DFT results

ωB97X-D3(BJ) predicts that gaseous Cu(dmae)2⁻ (singlet, rearranged, anion of: bis(2-dimethylaminoethoxo)copper) has a shortest Cu-O distance of 1.857 Å and a shortest Cu-N distance of 2.878 Å.